Simulation summary

Formula	Space group	System	Theory	Remark	Isotropic ⁶⁹Ga hyperfine coupling a [MHz]	Axial ⁶⁹Ga hyperfine coupling b (A∥ = a + 2b) [MHz]
gallium nitride (GaN)	-	indium replacing gallium adjacent to a vacant gallium site (InGa–VGa), charge -2, spin 1/2, about Cs symmetry, nucleus: Ga with 4 N at 1.94 to 1.95 Å, 4.4 Å from the atom with the most spin, mean of 2 alike	DFT-HSE06	rough, as it's sensitive to the k-mesh; the isotropic part lacks core polarization	-5.53	0.85
monoclinic gallium oxide	-	carbon replacing oxygen adjacent to zinc replacing gallium (CO–ZnGa), charge 0, spin 1/2, on the Ga site with 4 O at a mean 1.84 Å and the O site with 3 Ga at a mean 1.87 Å, about C1 symmetry, nucleus: Ga with 4 O at 1.92 to 2.18 Å and 1 C at 2.00 Å, 2.0 Å from the atom with the most spin	PBEsol on HSE06 geometries	the isotropic part lacks core polarization	-60.9	4.48
gallium phosphide (GaP)	-	platinum replacing gallium (PtGa), charge +1, spin 1, about Cs symmetry, nucleus: Ga with 4 P at 2.35 to 2.38 Å, 3.86 Å from the atom with the most spin, mean of 2 alike	r2SCAN on HSE06 geometries	the ground state is unsure; rough, as it's sensitive to the k-mesh; the isotropic part lacks core polarization; in a test radical the isotropic part was over 25% off the all-electron value	32.6	3.71
zinc-blende GaAs	F-43m	Si on As's site next to a vacancy of As, charge -1, spin 1/2, about C1 symmetry, nucleus: Ga with 3 As at 2.51 to 2.65 Å and 1 Ga at 2.90 Å, 3.57 Å from the atom with the most spin	r2SCAN on HSE06 geometries	this charge is never the stable one; the isotropic part lacks core polarization; in a test radical the isotropic part was over 25% off the all-electron value	254	9.83